Calculated properties

Tl2PbHgBr6 (R3) was studied in r2SCAN+rVV10, where its mean Bader charge on thallium atoms equals 0.72 e, its mean Bader charge on lead atoms equals 1.20 e, its mean Bader charge on mercury atoms equals 0.79 e and its mean Bader charge on bromine atoms equals -0.57 e. SrNi5B2 (Immm) was studied in r2SCAN, where its mean Bader charge on strontium atoms equals 1.29 e, its mean Bader charge on nickel atoms equals -0.10 e and its mean Bader charge on boron atoms equals -0.39 e. Within r2SCAN, SrZnF4 (P2_1/c) is found to have a mean Bader charge on strontium atoms of 1.73 e, a mean Bader charge on zinc atoms of 1.51 e and a mean Bader charge on fluorine atoms of -0.81 e. Within r2SCAN+U, ZnCr(BO3)2 (R-3) is found to have a mean Bader charge on zinc atoms of 1.45 e, a mean Bader charge on chromium atoms of 2.15 e, a mean Bader charge on boron atoms of 2.42 e and a mean Bader charge on oxygen atoms of -1.41 e. Sr2Te2S5 (P-1) was studied in r2SCAN+rVV10, where its mean Bader charge on strontium atoms equals 1.57 e, its mean Bader charge on tellurium atoms equals 0.75 e and its mean Bader charge on sulfur atoms equals -0.93 e. Within r2SCAN+rVV10, Tl2AgSbSe4 (C2) is found to have a mean Bader charge on thallium atoms of 0.57 e, a mean Bader charge on silver atoms of 0.34 e, a mean Bader charge on antimony atoms of 1.15 e and a mean Bader charge on selenium atoms of -0.66 e. V8Ga4CN3 (P-3m1) was studied in r2SCAN, where its mean Bader charge on vanadium atoms equals 1.19 e, its mean Bader charge on gallium atoms equals -0.65 e, its mean Bader charge on carbon atoms equals -1.78 e and its mean Bader charge on nitrogen atoms equals -1.73 e. Within r2SCAN, Sr2Re6S11 (R-3c) is found to have a mean Bader charge on strontium atoms of 1.60 e, a mean Bader charge on rhenium atoms of 0.99 e and a mean Bader charge on sulfur atoms of -0.83 e. V2RuPd6 (C2/m) was studied in r2SCAN, where its mean Bader charge on vanadium atoms equals 1.23 e, its mean Bader charge on ruthenium atoms equals -0.21 e and its mean Bader charge on palladium atoms equals -0.37 e. Within r2SCAN, Ce2Rh3Si5 (Ibam) is found to have a mean Bader charge on cerium atoms of 1.54 e, a mean Bader charge on rhodium atoms of -1.20 e and a mean Bader charge on silicon atoms of 0.10 e. Within r2SCAN, Ta4Ni4Ir5 (I4/m) is found to have a mean Bader charge on tantalum atoms of 1.54 e, a mean Bader charge on nickel atoms of -0.23 e and a mean Bader charge on iridium atoms of -1.04 e. Within r2SCAN+rVV10, Tl2PrSmS4 (P2/m) is found to have a mean Bader charge on thallium atoms of 0.61 e, a mean Bader charge on praseodymium atoms of 1.95 e, a mean Bader charge on samarium atoms of 1.94 e and a mean Bader charge on sulfur atoms of -1.28 e. Within r2SCAN, Mg5Ag4Au (P4/mmm) is found to have a mean Bader charge on magnesium atoms of 1.57 e, a mean Bader charge on silver atoms of -1.50 e and a mean Bader charge on gold atoms of -1.82 e. W3FeB4 (Pmm2) was studied in r2SCAN, where its mean Bader charge on tungsten atoms equals 0.83 e, its mean Bader charge on iron atoms equals 0.59 e and its mean Bader charge on boron atoms equals -0.77 e. Cu2MnO5 (C2/m) was studied in r2SCAN+U, where its mean Bader charge on copper atoms equals 1.27 e, its mean Bader charge on manganese atoms equals 2.04 e and its mean Bader charge on oxygen atoms equals -0.92 e. Mn2O(PO4) (Pnma) was studied in r2SCAN+U, where its mean Bader charge on manganese atoms equals 1.74 e, its mean Bader charge on phosphorus atoms equals 3.89 e and its mean Bader charge on oxygen atoms equals -1.47 e.